Calculated properties

Crystal  Space group  Case  Functional  Remark  Result
MoGeSi  #107  -  PET-OMat-S (machine-learned potential)  -  lowest optical phonon at the zone centre (negative if imaginary) 186.6 cm⁻¹
ordered Hf0.5Zr0.5SnO4  #115  -  MACE-MPA-0 (machine-learned potential)  -  lowest optical phonon at the zone centre (negative if imaginary) 35.33 cm⁻¹
CoMn3Te4  P-3m1  -  PET-OMat-S (machine-learned potential)  not the ground state  lowest optical phonon at the zone centre (negative if imaginary) 60.68 cm⁻¹
aurous iodide  #138  biaxially strained by +1.5% in the (001) plane  PBE+D3(BJ)  -  lowest optical phonon at the zone centre (negative if imaginary) 19.62 cm⁻¹; mean electronic relative permittivity 7.264; long-wavelength refractive index (mean over directions) 2.695
RuSi2  #225  lattice fixed to that of NiSi2  PBE  -  lowest optical phonon at the zone centre (negative if imaginary) 340.2 cm⁻¹
CuPt-ordered GaP0.5As0.5  -  -  PET-MAD-S 1.6 (machine-learned potential)  -  lowest optical phonon at the zone centre (negative if imaginary) 71.11 cm⁻¹
SnGeSi4  #156  -0.75% [1-100] uniaxial strain  GFN1-xTB (tight binding)  -  lowest optical phonon at the zone centre (negative if imaginary) 41.75 cm⁻¹
ZnSeO4  P2/c  -  CHGNet 0.3.0 (machine-learned potential)  -  lowest optical phonon at the zone centre (negative if imaginary) 89.87 cm⁻¹